{"compound": "MgHgAl4O8", "space_group": "F-43m", "method": "MACE-MPA-0 (machine-learned potential)", "formation energy [eV atom⁻¹]": -2.7}
{"compound": "brannerite cadmium metavanadate", "method": "DFT (PBEsol)", "shortest center-to-vertex distance in the V coordination polyhedron [Å]": 1.681, "maximum distance from V to its first-shell neighbors [Å]": 1.854}
{"compound": "Sc2In3AlN6", "space_group": "Fmmm", "system": "+0.75% shear strain between [010] and [001]", "method": "SevenNet-l3i5 (machine-learned potential)", "E(ε) − E(0) [meV per atom]": 0.209, "shearing stress (τ) [GPa]": 0.745}
{"compound": "AlB3N4", "space_group": "P-43m", "method": "DFT (r2SCAN)", "mass per unit volume [g/cm3]": 3.431, "avg. NN distance rNN [Å]": 1.639, "length of lattice vector a [Å]": 3.823, "avg. NN distance at the N site (4 neighbors) [Å]": 1.658}